Calculated properties

We ran LAK on r2SCAN geometries on an O atom (bonded to 1 In, 2 Ga and 1 Zn; 2.69 Å from the defect) at interstitial H (charge -1; as a hydroxyl; nearest metals Ga at 2.5 Å, Ga at 2.6 Å, Zn at 2.6 Å, In at 2.7 Å and Ga at 2.8 Å) in InGaZnO4 quenched into the amorphous state at 270 K ps⁻¹ (remark: such values missed their lab check; a learned potential made the glass; it may ionize in a larger cell; metals trap two of the electrons, and in HSE06 such forms are almost never as stable as charge +1; includes a lasting rearrangement of the glass) and found that its ¹⁷O C_Q is -2.10 MHz.